First-principles data

According to ωB97M-V//ωB97X-D3(BJ), the gas-phase ion-pair formation e⁻ + AlHFCl → AlHCl⁺ + F⁻ + e⁻ (remark: not checked against measurements) has a thermochemical threshold energy at 0 K of 10.73 eV. At the scalar-relativistic PBE0 level, a pair of neutral Ge and Pb atoms in vacuum (lowest-energy electronic solution found, classical scattering integral over the repulsive part of the pair potential, energy as E$_{CM}$) (remark: not checked against measurements) shows a momentum-transfer cross section (at 100 eV) of 4.88 Å², a momentum-transfer cross section (at 300 eV) of 3.20 Å², a momentum-transfer cross section (at 1000 eV) of 1.84 Å² and a momentum-transfer cross section (at 3000 eV) of 1.01 Å². According to optB88-vdW, MgCp2 adsorbed on bare C54-TiSi2(001) (coverage 0.64 × 10¹⁴ cm⁻², molecular state) (remark: not checked against measurements; partly dissociated, with a bond stretched by over 18%; the thin slab distorts; the surface is metastable, as it has a lower form) has an adsorption energy (negative if bound) of -1.57 eV. According to LAK ΔSCF on r2SCAN geometries, a Ti atom (bonded to 2 O at 1.95 to 2.00 Å and 4 N at 1.98 to 2.42 Å; 0.6 Å outside the electrode's outer plane) in a stack of metal-insulator-metal stack (amorphous HfO$_{2}$, TiN(001) electrodes, O excess of 5.2 atoms/nm²) (remark: atoms' shifts narrowly missed their lab check; one small model of the interface; the stack has a lower, rebuilt form) has a core-level Ti 2p3/2 binding energy (from the Fermi level, calibrated to one measured line) of 456.18 eV and a core-level Ti 2p binding-energy shift (relative to the mean line inside the electrode) of 1.25 eV. At the r2SCAN+rVV10 level, an O atom (bonded to C and Hf, and to Si of the surface) of intact adsorbed Hf(OMe)4 on a-SiO$_{2}$ functionalized with OH at 4.1 groups/nm² (coverage = 0.69/nm2) (remark: one small patch, and a learned potential made the glass; the surface is metastable, as it has a lower form) shows a bond length O-C of 1.43 Å, a bond length O-Hf of 2.10 Å, a bond length O-Si (to the surface) of 1.88 Å and a height above the adsorbate-free surface's top heavy atom of -0.1 Å. According to r2SCAN+rVV10//rev-vdW-DF2, the reaction cyclo[C(CC)CHCHCHCHCH]* → cyclo[C(CC)CCHCHCHCH]* + H* on Ru(10-15) (remark: not checked against measurements) has a reaction energy (each species adsorbed separately) of -0.02 eV. According to RPBE//rev-vdW-DF2, the reaction Ti(cyclo[CCHCHCHCHCH])* → Ti* + cyclo[CCHCHCHCHCH]* on Si-terminated TiSi(210) (axes b < c < a) has an activation barrier from the adsorbed reactant of 2.01 eV. At the detailed balance with unit sticking on r2SCAN+rVV10//rev-vdW-DF2 level, MeCpH adsorbed on Ir(111) (MeCpH: 1-methylcyclopentadiene) (remark: the same calculation in rev-vdW-DF2 missed its lab check on binding energies) shows a log10 of the desorption rate constant in s⁻¹ (200 °C) of -11.5, a log10 of the desorption rate constant in s⁻¹ (300 °C) of -6.2 and a log10 of the desorption rate constant in s⁻¹ (400 °C) of -2.4. According to r2SCAN ΔSCF, a Hf atom (bonded to 5 O at 2.00 to 2.46 Å and 1 Mo at 3.46 Å; 2.5 Å into the monoclinic HfO2(010) from the electrode's outer plane) in a stack of monoclinic HfO2(010) between Mo(110) electrodes (remark: atoms' shifts narrowly missed their lab check; one small model of the interface; a final state screened by an electron from the metal, up to 1 eV under the poorly screened one; the oxide's binding energies are probably too high) has a difference of the Hf 4f binding energy from that of gaseous HfF4 (the solid's counted from the Fermi level, and the gas's from the vacuum level) of -9.44 eV. According to HISS, Cu on Ga's site in β-Ga2O3 (C2/m) (on the Ga site with 6 O neighbours at a mean 2.00 Å, net spin 3 μB at charge +1 and 2 μB at charge 0) (remark: such barriers missed their lab check, and real ones can be far lower) has a Marcus capture barrier (electron capture at charge +1) of 2.38 eV. According to HSE06 on r2SCAN geometries, an H atom (neighbours In at 2.03 Å (which has 5 O), In at 2.12 Å (5 O); nearest O at 2.20 and 2.54 Å) with the most spin in its sphere at interstitial H (charge 0; as H on metal; nearest metals In at 2.0 Å, In at 2.1 Å, Zn at 3.1 Å, In at 3.2 Å and In at 3.5 Å) in a-In-Zn-O (cation ratio In:Zn = 5:1) (remark: a learned potential made the glass; the structure isn't a minimum in HSE06; this form is never the stable one in HSE06) has a net s spin on the atom (in its PAW sphere) of 0.242 electrons. At the r2SCAN+rVV10 level, the etch step (*Ge)2(*GeH)Si(OH) + H2O(g) → (*Ge)2Si(OH)2 + *GeH2 (H2O breaking the Si-Ge dimer bond) on Si0.5Ge0.5(100)-(2×1), with one H on each dimer atom (at the Si that starts bonded to O at 1.66, Ge at 2.39, Ge at 2.39 and Ge at 2.46 Å, whose 2.46 Å bond breaks, 1.22 nm² cell) (remark: one random arrangement of the alloy) shows a change in the cell's outward dipole (at the transition state, from the surface before the step) of 0.23 e Å, a Hirshfeld charge of the reacting Ge atom (at the transition state) of -0.06 e, a Hirshfeld charge of the reacting Si atom (at the transition state) of 0.25 e, a Hirshfeld charge of the reacting O atom (at the transition state) of -0.13 e, a Hirshfeld charge of the reacting H atom (at the transition state) of 0.14 e and a change in the cell's outward dipole (with the products adsorbed, from the surface before the step) of -0.04 e Å. At the r²SCAN level, V_O defect in amorphous In-Ga oxide, In/Ga = 2/1 (realization no. 4 of the 180-atom cell) (remark: a learned potential made the glass; not checked against measurements; the RPA puts such levels lower in energy) shows a transition level below conduction band (+2/0, between each charge's most stable site) of -0.79 eV. At the harmonic transition-state theory on rev-vdW-DF2 level, the reaction ZrI4* + SiCl3* → ZrI3* + SiCl3I* on Si-terminated ZrSi2(021) (axes c < a < b) (remark: this method missed its lab check on barriers; close to its periodic image, so may depend on the cell's size; a lower minimum than the products' lies just after the saddle) shows a log10 of the backward rate constant in s⁻¹ (300 °C, per site at unit coverages) of 12.8. At the r2SCAN+rVV10 level, Co on Sn's site in alpha-SnO (P4/nmm) shows a unpaired electrons (charge 0) of 3 and a local moment on the Co atom (charge 0, in its PAW sphere) of 2.58 μB. At the LAK ΔSCF on r2SCAN geometries level, a Ga atom (neighbours O at 1.84, 1.85 and 1.86 Å; H at 1.54 Å; nearest metal Zn at 2.75 Å; 1.54 Å from the defect) at an O vacancy holding one H (charge -1; as H on metal; the missing O was bonded to 1 In, 1 Ga and 1 Zn; nearest metals In at 1.7 Å, Zn at 1.8 Å, Ga at 2.3 Å, In at 3.7 Å and In at 4.2 Å) in amorphous InGaZnO4 of low density (4.75 g/cm³) (remark: not checked against measurements; a learned potential made the glass; metals trap two of the electrons, and in HSE06 such forms are almost never as stable as charge +1; without the cell's charged background, about 0.2 eV higher per unit of positive charge) shows a core-level Ga 2p binding-energy shift (relative to its element's mean in the defect-free film) of -0.58 eV. At the ωB97M-V//r2SCAN+rVV10 level, the reaction O-[C4H12NSi]* + Hf(MeCp)2Me(OMe) → O-Hf(MeCp)2(OMe)* + [C4H12NSi]Me (Hf(MeCp)2Me(OMe) = methoxo(methyl)bis(methylcyclopentadienyl)hafnium) at a full inhibitor layer of bis(dimethylamino)dimethylsilane (bound by SiMe2(NMe2)2 + H* → SiC4H12N* + C2H7N; 1.7 per nm²) on amorphous HfO$_{2}$ with 6.7 OH per 100 Å² of surface (supercell area of 1.19 nm²) (remark: not checked against measurements; from a constrained structure, not a true saddle; one patch of a glass that a learned potential made; other bonds change too) shows a transition-state energy (relative to the separated reactants) of 3.17 eV and an activation barrier (from the adsorbed state) of 4.02 eV. At the r2SCAN+rVV10 level, a free-standing (011) film of 8 cation layers cut from monoclinic (P21/c) ZrO2 (with 3 HF taken up on each face per 38 Å² cell) (remark: not checked against measurements) shows a mean bond length of OH bound to 3 cations (at the surface) of 2.29 Å, a mean Bader charge of OH bound to 3 cations (at the surface) of -0.69 e, a mean bond length of H2O bound to 1 cation (at the surface) of 2.31 Å and a mean Bader charge of H2O bound to 1 cation (at the surface) of 0.06 e. At the binary-encounter-Bethe (BEB) theory on Hartree-Fock orbitals with an ωB97M-V threshold level, gaseous Al(NEt2) (name: (diethylamido)aluminium) (remark: not checked against measurements) shows a total electron-impact ionization cross section at 50 eV of 15.7 Å², a total electron-impact ionization cross section at 70 eV of 16.3 Å², a total electron-impact ionization cross section at 100 eV of 15.6 Å², a total electron-impact ionization cross section at 200 eV of 12.1 Å², a total electron-impact ionization cross section at 500 eV of 6.96 Å² and a total electron-impact ionization cross section at 1000 eV of 4.19 Å². According to r2SCAN+rVV10//rev-vdW-DF2, the dissociation of adsorbed CH$_{3}$N(CH$_{3}$)CHO into adsorbed CH$_{3}$N(CH)CH$_{3}$ and O on Cu(111) (remark: the same calculation in rev-vdW-DF2 missed its lab check) has an activation barrier from the adsorbed reactant of 1.66 eV and an energy of the transition state relative to the gas-phase reactant of 0.78 eV. At the transition-state theory on r2SCAN+rVV10 level, the reaction N-H* + ZrCl4 → N-ZrCl3* + HCl on amorphous Si$_{3}$N$_{4}$ film surface with NH$_{2}$ and NH site densities of 4.3 and 4.3 nm⁻², respectively (surface cell area 1.16 nm², p = 10 Pa) (remark: not checked against measurements; its edge-sharing tetrahedra may be unusually reactive; one patch of a glass that a learned potential made; the slab has a lower form; with estimated vibrations) shows a Arrhenius activation energy of desorption of the gaseous product (250 °C) of 0.38 eV, a log10 of the prefactor of desorption of the gaseous product in s⁻¹ (250 °C) of 15.3 and a log10 of the rate constant of desorption of the gaseous product in s⁻¹ (250 °C) of 11.6. At the scalar-relativistic r2SCAN level, a pair of neutral V and Pb atoms in vacuum (lowest-lying state found, central collision (b = 0), energy in the centre-of-mass frame) (remark: not checked against measurements; r2SCAN's free V atom has a configuration that isn't the lowest in CCSD(T); lacks spin-orbit coupling, which matters here) shows a distance of closest approach (at 1 eV) of 2.052 Å, a distance of closest approach (at 3 eV) of 1.923 Å, a distance of closest approach (at 10 eV) of 1.706 Å, a distance of closest approach (at 30 eV) of 1.453 Å and a distance of closest approach (at 100 eV) of 1.161 Å. According to r2SCAN+rVV10, a Ti atom (bonded to 4 I, and to 2 Ru and 2 Al of the surface) of intact adsorbed TiI4 on pristine RuAl (110) facet (coverage = 1.00/nm2) (remark: partly dissociated, with a bond stretched by over 18%; at best metastable, as a reacted form is lower) has a shortest bond length Ti-I of 2.77 Å, a longest bond length Ti-I of 3.03 Å, a shortest bond length Ti-Ru (to the surface) of 2.38 Å, a longest bond length Ti-Ru (to the surface) of 3.01 Å, a shortest bond length Ti-Al (to the surface) of 2.63 Å and a longest bond length Ti-Al (to the surface) of 2.91 Å. At the binary-encounter-Bethe (BEB) theory on Hartree-Fock orbitals with an ωB97M-V threshold level, gaseous Ta(NH2) (name: amidotantalum) (remark: not checked against measurements; its ionization threshold is unsure; Hartree-Fock's electronic state may differ from DFT's) shows a total electron-impact ionization cross section at 50 eV of 9.09 Å², a total electron-impact ionization cross section at 70 eV of 9.03 Å², a total electron-impact ionization cross section at 100 eV of 8.42 Å², a total electron-impact ionization cross section at 200 eV of 6.40 Å², a total electron-impact ionization cross section at 500 eV of 3.67 Å² and a total electron-impact ionization cross section at 1000 eV of 2.21 Å². According to PBE0-D3(BJ)//ωB97X-D3(BJ), the reaction As(O)H$_{2}$(g) → As(O)H(g) + H(g) (remark: not checked against measurements) has a bond dissociation energy at 0 K of 1.78 eV. At the rev-vdW-DF2 level, B2 on the Si-terminated (10$\bar{1}$2) surface of NbSi$_{2}$ shows a shortest bond from adsorbate B to surface Si of 1.87 Å, a shortest bond from adsorbate B to surface Nb of 2.33 Å and a B-B bond length within the adsorbate of 1.58 Å. At the ωB97M-V//PBE0-D3(BJ) level, the gas-phase reaction AlH2(CF3) → AlH2 + CF3 (remark: not checked against measurements) shows a bond dissociation enthalpy at 298 K of 344.0 kJ/mol, a Gibbs energy of reaction at 298 K and 1 bar of 302 kJ/mol, a Gibbs energy of reaction at 500 K and 1 bar of 272 kJ/mol and a Gibbs energy of reaction at 700 K and 1 bar of 243 kJ/mol. According to HSE06, C substituting for O (C$_\text{O}$) in α-TeO$_{2}$ (remark: this charge state isn't settled) has a distance from the C atom to its nearest neighbour, O (charge +4) of 1.23 Å, a displacement of the C atom from the lattice site (charge +4) of 1.24 Å, a distance from the C atom to its nearest neighbour, O (charge +2) of 1.18 Å, a displacement of the C atom from the lattice site (charge +2) of 0.57 Å, a distance from the C atom to its nearest neighbour, O (charge 0) of 1.21 Å and a displacement of the C atom from the lattice site (charge 0) of 0.14 Å. According to r2SCAN+rVV10, O-deficient t-ZrO$_{2}$ (P42/nmc) with 6.25% of O sites vacant and uncompensated (supercell of Zr$_{32}$O$_{60}$, σ$_{ij}$ = 0 for all components) (remark: this method missed its lab check) has a mean static permittivity (at fixed strain) of 43.8, a lowest principal static permittivity (at fixed strain) of 19.2, a middle principal static permittivity (at fixed strain) of 55.8 and a highest principal static permittivity (at fixed strain) of 56.4. At the r2SCAN+rVV10 level, a surface Co atom (bonded to 2 H and 9 Co; 0.1 Å above the adsorbate-free surface's top heavy atom) beside reacted CoCp2 (split into C10H8Co (on Co) and 2 × H (on Co)) on adsorbate-free Co (0001) facet (coverage = 1.19/nm2) (remark: other products may be lower) shows a shortest bond length Co-H of 1.73 Å, a longest bond length Co-H of 1.75 Å, a shortest bond length Co-Co of 2.45 Å and a longest bond length Co-Co of 2.47 Å. At the rev-vdW-DF2//r2SCAN+rVV10 level, the reaction PH2* → PH* + H* (decomposition of an adsorbed fragment; the group's H moves to a surface As atom that is three or more bonds from its site, and its P atom bonds to a surface Ga atom that is two bonds from its site) at a threefold atom at the trench's edge and the dimer atom that it bears (Ga-PH2 and As-H) on otherwise clean GaAs(001)-β2(2×4) surface (surface supercell of 2.55 nm²) (remark: r2SCAN+rVV10 missed its lab check on barriers) shows an activation barrier of 1.00 eV and a reverse barrier of 0.16 eV. According to PBEsol + Landauer transport, the Os$_{2}$Al$_{3}$-type Ru$_{2}$Al$_{3}$ 68° (1 $\bar{3}$ 10)/(1 $\bar{1}$ $\bar{6}$) asymmetric GB (remark: the same calculation in r2SCAN missed its lab check on pure metals' clean boundaries; a lower structure may exist; a form of nearly equal energy has another resistance) has a specific resistance of 2.72 fΩ m², a mean electron reflection probability (incident from the (1 -3 10) grain) of 55.3 %, a mean electron reflection probability (incident from the (1 -1 -6) grain) of 54.4 % and a Landauer conductance per area of 0.2018 ×10¹⁵ S/m².